rhombohedral CrO12P3TiZn (space group R3c, #161) was studied in r2SCAN+U, where its volumetric mass density equals 3.48 g cm⁻³ and its decomposition energy ΔE_d (compound minus competing phases) equals 8 meV atom⁻¹. Sr2Ga2S5 (space group P-3m1) was studied in rev-vdW-DF2, where its volumetric mass density equals 3.54 g cm⁻³ and its decomposition energy ΔE_d (compound minus competing phases) equals 184 meV atom⁻¹. Within r2SCAN meta-GGA, orthorhombic Al2Ba3P4 (space group Pnma, #62) is found to have a volumetric mass density of 3.97 g cm⁻³, a decomposition energy ΔE_d (compound minus competing phases) of -14 meV atom⁻¹ and a cohesive energy per atom of 4.17 eV atom⁻¹. In the lab, Al2Ba3P4 (orthorhombic) shows a density of 4.042 g/cm³ (200 K, X-ray density). orthorhombic S2Sc2Se (space group Fddd, #70) was studied in r2SCAN+rVV10, where its volumetric mass density equals 3.51 g cm⁻³, its decomposition energy ΔE_d (compound minus competing phases) equals 1 meV atom⁻¹ and its cohesive energy per atom equals 5.58 eV atom⁻¹. Within r2SCAN meta-GGA, PdBi (space group P63/mmc) is found to have a volumetric mass density of 11.57 g cm⁻³, a decomposition energy ΔE_d (compound minus competing phases) of -47 meV atom⁻¹, a cohesive energy per atom of 3.49 eV atom⁻¹ and a N(E_F) of 0.42 per eV per atom. In the lab, it shows a density of 11.88 g/cm³ (sobolevskite, X-ray density). Within DFT (PBEsol), orthorhombic Cu3La2Pt (space group Imm2, #44) is found to have a volumetric mass density of 9.05 g cm⁻³, a decomposition energy ΔE_d (compound minus competing phases) of 36 meV atom⁻¹ and a N(E_F) of 0.78 per eV per atom. La3Mg7In4 (space group C2/m) was studied in r2SCAN+rVV10, where its volumetric mass density equals 4.75 g cm⁻³, its decomposition energy ΔE_d (compound minus competing phases) equals 12 meV atom⁻¹, its cohesive energy per atom equals 2.96 eV atom⁻¹ and its N(E_F) equals 0.35 per eV per atom. monoclinic Ag2GeMgS4 (space group Pc, #7) was studied in r2SCAN meta-GGA, where its volumetric mass density equals 4.08 g cm⁻³ and its cohesive energy per atom equals 3.55 eV atom⁻¹. Within r2SCAN+rVV10, cubic Be3Te4Zn (space group P-43m, #215) is found to have a volumetric mass density of 5.26 g cm⁻³, a decomposition energy ΔE_d (compound minus competing phases) of 17 meV atom⁻¹ and a cohesive energy per atom of 3.38 eV atom⁻¹. chalcopyrite AgGaS2 (space group I-42d) was studied in r2SCAN meta-GGA, where its volumetric mass density equals 4.66 g cm⁻³, its decomposition energy ΔE_d (compound minus competing phases) equals -71 meV atom⁻¹ and its cohesive energy per atom equals 3.52 eV atom⁻¹. Experimentally, AgGaS2 (I-42d) has a density of 4.702 g/cm³ (298 K). Within r2SCAN meta-GGA, Mo3Ni (space group Pm-3n) is found to have a volumetric mass density of 10.05 g cm⁻³, a decomposition energy ΔE_d (compound minus competing phases) of 83 meV atom⁻¹, a cohesive energy per atom of 5.32 eV atom⁻¹ and a N(E_F) of 1.05 per eV per atom. orthorhombic Ba2O5Sc2 (space group Ima2, #46) was studied in r2SCAN meta-GGA, where its volumetric mass density equals 5.03 g cm⁻³, its decomposition energy ΔE_d (compound minus competing phases) equals 33 meV atom⁻¹ and its cohesive energy per atom equals 6.32 eV atom⁻¹. tetragonal Fe4P2Zr (space group P42/mnm, #136) was studied in r2SCAN meta-GGA, where its volumetric mass density equals 6.96 g cm⁻³, its decomposition energy ΔE_d (compound minus competing phases) equals -7 meV atom⁻¹, its cohesive energy per atom equals 5.06 eV atom⁻¹ and its N(E_F) equals 0.54 per eV per atom. orthorhombic Ge3Ru2Tm3 (space group Cmcm, #63) was studied in DFT (PBEsol), where its volumetric mass density equals 10.21 g cm⁻³, its decomposition energy ΔE_d (compound minus competing phases) equals -7 meV atom⁻¹ and its N(E_F) equals 0.39 per eV per atom. trigonal Co6InTi5 (space group P-3m1, #164) was studied in r2SCAN meta-GGA, where its volumetric mass density equals 7.22 g cm⁻³, its decomposition energy ΔE_d (compound minus competing phases) equals 0 meV atom⁻¹, its cohesive energy per atom equals 4.89 eV atom⁻¹ and its N(E_F) equals 0.36 per eV per atom. Within r2SCAN meta-GGA, triclinic Mn7O24P6 (space group P-1, #2) is found to have a volumetric mass density of 3.72 g cm⁻³, a decomposition energy ΔE_d (compound minus competing phases) of 5 meV atom⁻¹ and a cohesive energy per atom of 5.30 eV atom⁻¹. hexagonal LaPdTl (space group P-62m, #189) was studied in r2SCAN meta-GGA, where its volumetric mass density equals 10.12 g cm⁻³, its decomposition energy ΔE_d (compound minus competing phases) equals -33 meV atom⁻¹, its cohesive energy per atom equals 4.12 eV atom⁻¹ and its N(E_F) equals 0.71 per eV per atom. trigonal HfSeTe (space group P3m1, #156) was studied in optB86b-vdW, where its volumetric mass density equals 7.78 g cm⁻³, its decomposition energy ΔE_d (compound minus competing phases) equals 6 meV atom⁻¹ and its N(E_F) equals 0.20 per eV per atom. Within DFT (PBEsol), cubic InNTi3 (space group Pm-3m, #221) is found to have a volumetric mass density of 6.33 g cm⁻³, a decomposition energy ΔE_d (compound minus competing phases) of 14 meV atom⁻¹ and a N(E_F) of 0.92 per eV per atom. When InNTi3 (Pm-3m) is measured, the density is 6.15 g/cm³ (cubic, X-ray density). Within r2SCAN+rVV10, rock-salt BrLi (space group Fm-3m, #225) is found to have a volumetric mass density of 3.58 g cm⁻³, a decomposition energy ΔE_d (compound minus competing phases) of -927 meV atom⁻¹ and a cohesive energy per atom of 3.29 eV atom⁻¹. In the lab, it shows a density of 3.47 g/cm³ (single crystal, 298 K) and a cohesive energy of 149 kcal/mol. Within r2SCAN meta-GGA, tetragonal CuInMgTe3 (space group I-42d, #122) is found to have a volumetric mass density of 5.15 g cm⁻³, a decomposition energy ΔE_d (compound minus competing phases) of 16 meV atom⁻¹ and a cohesive energy per atom of 3.05 eV atom⁻¹. Within r2SCAN+rVV10, imiterite (Ag2HgS2) (space group P21/c) is found to have a volumetric mass density of 7.88 g cm⁻³, a decomposition energy ΔE_d (compound minus competing phases) of -4 meV atom⁻¹ and a cohesive energy per atom of 2.81 eV atom⁻¹. When it is measured, the density is 7.85 g/cm³ (imiterite). Within r2SCAN meta-GGA, Zn2SiTe4 (space group Pnma) is found to have a volumetric mass density of 5.14 g cm⁻³, a decomposition energy ΔE_d (compound minus competing phases) of 63 meV atom⁻¹ and a cohesive energy per atom of 2.69 eV atom⁻¹. tetragonal Ge2Sc2Tc (space group P4/mbm, #127) was studied in r2SCAN meta-GGA, where its volumetric mass density equals 6.37 g cm⁻³, its decomposition energy ΔE_d (compound minus competing phases) equals -18 meV atom⁻¹, its cohesive energy per atom equals 5.18 eV atom⁻¹ and its N(E_F) equals 0.45 per eV per atom. Pd5Te (space group C2/m) was studied in r2SCAN+rVV10, where its volumetric mass density equals 11.60 g cm⁻³, its decomposition energy ΔE_d (compound minus competing phases) equals 20 meV atom⁻¹, its cohesive energy per atom equals 4.32 eV atom⁻¹ and its N(E_F) equals 0.69 per eV per atom. tetragonal ordered Cd0.25Zn0.75Se (space group I-42m, #121) was studied in r2SCAN+rVV10, where its volumetric mass density equals 5.45 g cm⁻³, its decomposition energy ΔE_d (compound minus competing phases) equals 7 meV atom⁻¹ and its cohesive energy per atom equals 2.94 eV atom⁻¹. monoclinic Pm3Te2Tl (space group C2/c, #15) was studied in r2SCAN+rVV10, where its volumetric mass density equals 7.92 g cm⁻³, its decomposition energy ΔE_d (compound minus competing phases) equals 4 meV atom⁻¹ and its N(E_F) equals 0.26 per eV per atom. Within r2SCAN+rVV10, monoclinic AgCd3Cl8 (space group C2/m, #12) is found to have a volumetric mass density of 4.16 g cm⁻³, a decomposition energy ΔE_d (compound minus competing phases) of 18 meV atom⁻¹ and a cohesive energy per atom of 2.64 eV atom⁻¹. orthorhombic B3Y2 (space group Cmcm, #63) was studied in r2SCAN meta-GGA, where its volumetric mass density equals 4.82 g cm⁻³, its decomposition energy ΔE_d (compound minus competing phases) equals 42 meV atom⁻¹, its cohesive energy per atom equals 5.89 eV atom⁻¹ and its N(E_F) equals 0.31 per eV per atom. Within HSE06 hybrid DFT, Sr2Sc2Ge2O (space group I4/mmm) is found to have a volumetric mass density of 4.47 g cm⁻³ and a decomposition energy ΔE_d (compound minus competing phases) of -65 meV atom⁻¹. Pd5InSe (space group P4/mmm) was studied in r2SCAN+rVV10, where its volumetric mass density equals 10.56 g cm⁻³, its decomposition energy ΔE_d (compound minus competing phases) equals 2 meV atom⁻¹, its cohesive energy per atom equals 4.35 eV atom⁻¹ and its N(E_F) equals 0.45 per eV per atom. orthorhombic Ag2CdSSe3Si (space group Pmn21, #31) was studied in r2SCAN meta-GGA, where its volumetric mass density equals 5.23 g cm⁻³, its decomposition energy ΔE_d (compound minus competing phases) equals 15 meV atom⁻¹ and its cohesive energy per atom equals 3.24 eV atom⁻¹.